DFT results

GeSn2N4 (space group I-42d), pressure: 8 GPa | r²SCAN+rVV10 | V/N 12.0 A^3/atom
TiNbO4 (space group I-4m2) | PW91 | magnetic moment 0.10 μB per atom
zirconium(IV) silicate (space group Cmmm) | DFT-PBE | Debye characteristic temperature from elastic data 758.4 K; vs measured: ZrSiO4 (zircon, I41/amd): Debye temperature = 725 K (from elastic constants)
CsPbBrCl2 perovskite (space group P4/mmm), ε_biax = -3% in the (100) plane, all other strains zero | DFT (LDA) | electron effective mass 0.14 m0